According to r²SCAN+rVV10, the Pd_6 cluster on the bare CoSi2(111) surface, Si-Co-Si trilayer termination (energetically preferred 3D or upright adsorption geometry) has a closest Pd···Pd contact within the cluster of 2.61 Å, a shortest interatomic distance to Si in the surface of 2.30 Å, a q_B(cluster) of -2.13 e, a Hirshfeld net spin population N↑ − N↓ of the cluster of 0.0 μ_B and a cluster adhesion energy referenced to the unrelaxed gas-phase cluster in its supported shape (positive means bound) of 19.06 eV.